Calculated properties

Crystal, Method, Metal–substrate distance [Å]
Rh(111) deposited on HfO2(−111) (baddeleyite structure), r2SCAN+rVV10, 1.79